{"compound": "HfRh4Cu2Si", "space_group": "P4/mmm", "method": "HSE06", "second-order elastic constant C33 [GPa]": 281.0, "second-order elastic constant C44 [GPa]": 107.4, "isotropic Poisson ratio (VRH)": 0.333, "polycrystalline longitudinal sound velocity [km s⁻¹]": 5.386, "shear sound speed (polycrystalline) [km s⁻¹]": 2.696, "Debye temperature (elastic) [K]": 377.4}
{"compound": "rhombohedral Zr5Ga2C3", "space_group": "R-3m, rhombohedral", "method": "PBEsol", "second-order elastic constant C33 [GPa]": 246.0, "second-order elastic constant C44 [GPa]": 96.82, "isotropic Poisson ratio (VRH)": 0.216, "polycrystalline longitudinal sound velocity [km s⁻¹]": 6.560, "shear sound speed (polycrystalline) [km s⁻¹]": 3.950, "Debye temperature (elastic) [K]": 517.6}
{"compound": "rhombohedral Nb2NiAl3", "space_group": "R-3m, rhombohedral", "method": "LDA", "second-order elastic constant C33 [GPa]": 331.1, "second-order elastic constant C44 [GPa]": 114.0, "isotropic Poisson ratio (VRH)": 0.231, "polycrystalline longitudinal sound velocity [km s⁻¹]": 7.285, "shear sound speed (polycrystalline) [km s⁻¹]": 4.307, "Debye temperature (elastic) [K]": 585.5}
{"compound": "rhombohedral Zr6NO", "space_group": "R-3, rhombohedral", "method": "PBEsol", "second-order elastic constant C33 [GPa]": 224.6, "second-order elastic constant C44 [GPa]": 77.77, "isotropic Poisson ratio (VRH)": 0.299, "polycrystalline longitudinal sound velocity [km s⁻¹]": 5.796, "shear sound speed (polycrystalline) [km s⁻¹]": 3.105, "Debye temperature (elastic) [K]": 397.3}